First-principles data

Zn6STe5 in P-4m2 | Stillinger-Weber (force field) | minimum optical phonon frequency ω_min at the Γ point (imaginary modes negative): 40.01 cm⁻¹
NbSi5C6 in P3m1 | GFN1-xTB (tight binding) | minimum optical phonon frequency ω_min at the Γ point (imaginary modes negative): 76.06 cm⁻¹
rock salt ZrN in Fm-3m, (001) biaxial strain, ε = +1% | PET-MAD-S 1.6 (machine-learned potential) | minimum optical phonon frequency ω_min at the Γ point (imaginary modes negative): 448.4 cm⁻¹
LaHg2 in P6/mmm, -3% biaxial strain in the (0001) plane, other dimensions held | PET-OMat-S (machine-learned potential) | minimum optical phonon frequency ω_min at the Γ point (imaginary modes negative): 38.05 cm⁻¹
Sc6AlB2Sb in P4/mmm | PET-OMAD-S (machine-learned potential) | minimum optical phonon frequency ω_min at the Γ point (imaginary modes negative): 102.0 cm⁻¹
Al2PSb in R3m | PBE | minimum optical phonon frequency ω_min at the Γ point (imaginary modes negative): 74.26 cm⁻¹
InGaSSe in R3m, uniaxial strain ε = -1.5% along [11-20] | PBE+D3(BJ) | minimum optical phonon frequency ω_min at the Γ point (imaginary modes negative): 47.42 cm⁻¹
NaMgAs in P4/nmm, (001) biaxial strain, ε = +1.2% | PBE | minimum optical phonon frequency ω_min at the Γ point (imaginary modes negative): 69.73 cm⁻¹
YAlPAs in R3m | PET-OMat-S (machine-learned potential) | minimum optical phonon frequency ω_min at the Γ point (imaginary modes negative): 40.41 cm⁻¹
TiNbC2 in P4/mmm, at p = 1.5 GPa | MACE-MPA-0 (machine-learned potential) | minimum optical phonon frequency ω_min at the Γ point (imaginary modes negative): 214.1 cm⁻¹
Ge3SiO8 in Cmmm, (100) biaxial strain, ε = +1% | PBE | minimum optical phonon frequency ω_min at the Γ point (imaginary modes negative): 173.7 cm⁻¹ | direction-averaged optical dielectric constant: 4.333 | n_avg (long-wavelength limit, mean over directions): 2.082
Si5C4Ge in I-4 | PBE | minimum optical phonon frequency ω_min at the Γ point (imaginary modes negative): 218.9 cm⁻¹
HfZr3O8 in R-3m | MACE-MPA-0+D3(BJ) (machine-learned potential) | minimum optical phonon frequency ω_min at the Γ point (imaginary modes negative): 81.39 cm⁻¹
rock-salt NbC in Fm-3m, +0.75% biaxial strain in the (001) plane | PET-OMat-S (machine-learned potential) | minimum optical phonon frequency ω_min at the Γ point (imaginary modes negative): 451.3 cm⁻¹
AgCo2 in P-3m1 | PET-OMat-S (machine-learned potential) | minimum optical phonon frequency ω_min at the Γ point (imaginary modes negative): 71.77 cm⁻¹
HfTa2WC4 in R3m | PET-MAD-S 1.6 (machine-learned potential) | minimum optical phonon frequency ω_min at the Γ point (imaginary modes negative): 79.81 cm⁻¹
Li5Sb in R32 | PET-MAD-S 1.6 (machine-learned potential) | minimum optical phonon frequency ω_min at the Γ point (imaginary modes negative): 116.0 cm⁻¹
tetragonal WSi2, (001) biaxial strain, ε = -3.6% | PBEsol (remark: doubtful: differences from other cells or methods may come from unequal k-meshes, smearings or other settings) | minimum optical phonon frequency ω_min at the Γ point (imaginary modes negative): 302.6 cm⁻¹
GaAl2P3 in P3m1, -2.4% equibiaxial strain in (0001), other strain components zero | LDA | minimum optical phonon frequency ω_min at the Γ point (imaginary modes negative): 77.15 cm⁻¹ | direction-averaged optical dielectric constant: 8.966
CuGaZn in Pmmm | PET-OMAD-S (machine-learned potential) | minimum optical phonon frequency ω_min at the Γ point (imaginary modes negative): 56.05 cm⁻¹
reidite (ZrSiO4) in I41/a | PBEsol | minimum optical phonon frequency ω_min at the Γ point (imaginary modes negative): 198.5 cm⁻¹ | direction-averaged optical dielectric constant: 4.591 | n_avg (long-wavelength limit, mean over directions): 2.143 | Δn (n_e − n_o): -0.013; vs experiment: ZrSiO4 (phase not stated): electronic permittivity 3.8 (refractive index squared); ZrSiO4 (zircon, I41/amd): refractive index 1.92 (visible light), size of the birefringence 0.059 (at 589 nm, high type)
SrAg2Si2 in I4/mmm, +1% biaxial strain in the (001) plane | PBEsol | minimum optical phonon frequency ω_min at the Γ point (imaginary modes negative): 84.74 cm⁻¹
TaSi5Ge6 in C2 | PET-OMAD-S (machine-learned potential) | minimum optical phonon frequency ω_min at the Γ point (imaginary modes negative): 59.53 cm⁻¹
InAlN2 in P3m1, at p = 3 GPa | PBEsol | minimum optical phonon frequency ω_min at the Γ point (imaginary modes negative): 140.3 cm⁻¹
Ba2ZrSnO6 in P4/mmm, (001) biaxial strain, ε = +0.5% | PET-OMat-S+D3(BJ) (machine-learned potential) | minimum optical phonon frequency ω_min at the Γ point (imaginary modes negative): 85.98 cm⁻¹
Mg2TiSiO6 in Cm | MACE-MPA-0+D3(BJ) (machine-learned potential) | minimum optical phonon frequency ω_min at the Γ point (imaginary modes negative): 136.9 cm⁻¹
CrB-type NiB, uniaxial [001] strain of +1.5%, laterally clamped | PBEsol | minimum optical phonon frequency ω_min at the Γ point (imaginary modes negative): 198.9 cm⁻¹
CsAu3Se2 in P-3m1, (10-10) biaxial strain, ε = -0.75% | MACE-MPA-0+D3(BJ) (machine-learned potential) | minimum optical phonon frequency ω_min at the Γ point (imaginary modes negative): 34.31 cm⁻¹
RbAuSe in Cmcm, +1.6% biaxial strain in the (100) plane | PBEsol | minimum optical phonon frequency ω_min at the Γ point (imaginary modes negative): 10.85 cm⁻¹ | direction-averaged optical dielectric constant: 4.736 | n_avg (long-wavelength limit, mean over directions): 2.176
HfO2 in P42/nmc, strained +1.5% in shear between [100] and [001] | PET-OMAD-S (machine-learned potential) | minimum optical phonon frequency ω_min at the Γ point (imaginary modes negative): 89.51 cm⁻¹
2H-Ge, strained +3.6% in shear between [11-20] and [0001] | AM05 | minimum optical phonon frequency ω_min at the Γ point (imaginary modes negative): 51.08 cm⁻¹
L10 FePt in P4/mmm, +1.5% biaxial strain in the (001) plane | optB88-vdW | minimum optical phonon frequency ω_min at the Γ point (imaginary modes negative): 163.9 cm⁻¹